Relaxed structures from a DFT study of B on Ga's site next to Fe on Ga's site in GaN (P63mc)

They can include metastable forms, forms that only their symmetry keeps from distorting, and reference structures, such as a clean host or a free molecule. Many lattices were held, and may come from another functional. Learned potentials proposed many of the starting structures, and made any amorphous part.

A supercell with the defect (1 B, 1 Fe, 76 Ga and 78 N atoms, charge +1, net moment 6 μB), relaxed in HSE06:
156
Lattice="11.1438 -2.7574 5.1846 -1.592 -8.2721 10.3692 6.3679 -5.5148 -10.3692" pbc="T T T"
N 7.96 -6.423 -8.421
Ga 6.371 -7.352 -7.771
N 6.375 -7.352 -5.818
N 9.573 -7.348 -5.823
N 12.807 -7.341 -5.819
N 4.771 -4.598 -5.793
Ga 6.364 -9.195 -5.19
Ga 4.778 -6.443 -5.17
Ga 7.973 -6.445 -5.17
Ga 11.177 -6.432 -5.189
N 6.354 -9.2 -3.221
N 9.551 -9.191 -3.233
N 12.738 -9.191 -3.229
N 15.926 -9.183 -3.237
N 4.775 -6.436 -3.22
N 7.958 -6.442 -3.219
N 11.15 -6.435 -3.234
N 3.179 -3.668 -3.217
N 6.367 -3.675 -3.219
Ga 4.77 -10.145 -2.639
Ga 7.963 -10.106 -2.602
Ga 11.144 -10.108 -2.593
Ga 14.329 -10.111 -2.597
Ga 6.364 -7.356 -2.585
Ga 9.557 -7.354 -2.591
Ga 12.737 -7.353 -2.597
Ga 15.876 -7.38 -2.554
Ga 4.772 -4.593 -2.585
Ga 7.958 -4.599 -2.587
N 6.09 -12.72 -0.614
N 4.754 -10.451 -0.624
N 7.961 -10.107 -0.646
N 11.14 -10.108 -0.638
N 14.332 -10.111 -0.639
N 3.214 -7.422 -0.633
N 6.348 -7.392 -0.63
N 9.549 -7.355 -0.637
N 12.739 -7.353 -0.64
N 4.76 -4.592 -0.631
N 7.949 -4.605 -0.631
N 11.143 -4.596 -0.634
N 3.137 -1.787 -0.627
B 4.758 -11.966 -0.518
Ga 14.316 -11.951 -0.009
Ga 7.862 -11.923 -0.001
Ga 11.105 -11.945 -0.005
Fe 6.326 -9.27 -0.01
Ga 9.553 -9.188 0.003
Ga 12.737 -9.194 -0.001
Ga 7.949 -6.451 0.001
Ga 4.771 -6.44 0.005
Ga 11.143 -6.438 -0.002
Ga 14.32 -6.429 0.016
Ga 3.168 -3.656 0.001
Ga 6.359 -3.676 0.002
Ga 9.545 -3.682 -0.007
Ga 1.527 -0.863 -0.001
N 7.948 -11.951 1.946
N 11.139 -11.95 1.948
N 3.194 -9.199 1.945
N 1.599 -6.437 1.949
N 9.557 -14.706 1.96
N 14.332 -11.961 1.958
N 6.367 -9.192 1.954
N 9.55 -9.194 1.956
N 12.742 -9.199 1.957
N 4.777 -6.431 1.957
N 7.963 -6.428 1.956
N 11.146 -6.438 1.953
N 3.183 -3.672 1.955
N 6.37 -3.674 1.956
N 9.556 -3.669 1.959
N 4.778 -11.947 2.243
Ga 6.415 -12.894 2.633
Ga 9.553 -12.867 2.587
Ga 12.729 -12.867 2.582
Ga 4.778 -10.055 2.631
Ga 7.962 -10.111 2.599
Ga 11.146 -10.111 2.591
Ga 14.333 -10.121 2.596
Ga 3.186 -7.351 2.588
Ga 9.553 -7.353 2.593
Ga 12.737 -7.359 2.596
Ga 6.373 -7.341 2.591
Ga 1.594 -4.597 2.589
Ga 4.777 -4.592 2.592
Ga 7.962 -4.588 2.592
Ga 11.144 -4.604 2.586
Ga 3.189 -1.839 2.589
Ga 6.376 -1.839 2.594
N 9.558 -12.867 4.541
N 12.738 -12.872 4.535
N 1.594 -10.11 4.55
N 11.152 -10.115 4.545
N 12.745 -7.37 4.549
N 3.187 -7.35 4.546
N 6.382 -7.333 4.547
N 9.557 -7.349 4.546
N 1.595 -4.593 4.549
N 4.792 -4.586 4.548
N 11.148 -4.603 4.539
N 8.006 -4.542 4.549
N 14.587 -15.49 4.57
N 6.378 -12.873 4.576
N 4.78 -10.095 4.577
N 7.964 -10.11 4.55
Ga 12.82 -14.686 5.179
Ga 11.148 -11.952 5.183
Ga 14.349 -12.038 5.18
Ga 4.779 -11.946 5.2
Ga 7.973 -11.947 5.198
Ga 3.178 -9.183 5.2
Ga 6.382 -9.174 5.194
Ga 9.56 -9.189 5.182
Ga 12.757 -9.219 5.18
Ga 1.591 -6.433 5.177
Ga 4.78 -6.427 5.186
Ga 7.978 -6.406 5.18
Ga 11.153 -6.443 5.184
Ga 3.194 -3.674 5.181
Ga 6.388 -3.666 5.187
Ga 9.615 -3.627 5.181
N 12.75 -14.71 7.129
N 7.962 -11.953 7.146
N 11.151 -11.956 7.136
N 3.176 -9.187 7.15
N 6.366 -9.186 7.144
N 9.554 -9.193 7.137
N 1.574 -6.435 7.145
N 4.764 -6.434 7.143
N 7.957 -6.429 7.134
N 11.147 -6.429 7.137
Ga -0.028 -7.341 7.732
Ga 9.556 -12.87 7.778
Ga 12.741 -12.871 7.781
Ga 1.585 -10.101 7.787
Ga 4.772 -10.106 7.781
Ga 7.956 -10.111 7.769
Ga 11.15 -10.114 7.763
Ga 3.17 -7.349 7.783
Ga 6.362 -7.348 7.776
Ga 9.551 -7.348 7.764
N 4.756 -10.103 9.737
N 7.945 -10.116 9.721
N 11.149 -10.113 9.717
N 3.104 -7.34 9.739
N 6.342 -7.349 9.735
N 9.545 -7.347 9.718
Ga 9.547 -9.194 10.311
Ga 11.142 -11.947 10.363
Ga 3.163 -9.181 10.375
Ga 6.357 -9.191 10.362
N 11.138 -11.938 12.33
N 6.378 -9.195 12.329
N 9.548 -9.197 12.253
Ga 7.98 -10.102 12.913
